At the r²SCAN+rVV10 shifted to the HSE06 gap level, fibrous red phosphorus (P) shows a refractive index at long wavelengths of 2.93, an electronic permittivity of 8.61, a refractive index at 589 nm of 3.25, a birefringence at long wavelengths of 0.366, a birefringence at 589 nm of 0.494 and an onset of direct absorption at 1 per μm of 2.51 eV. Experimentally, P (black phosphorus, Cmce) has a size of the birefringence of 0.245 (at 520 nm). Experimentally, P (white (yellow), I-43m) has a refractive index of 2.144.